First-principles data

Within HSE06 + SOC, Ga2GeSe (I-42d) is found to have a undoped Seebeck coefficient with scattering by density of states (900 K) of -600 μV/K.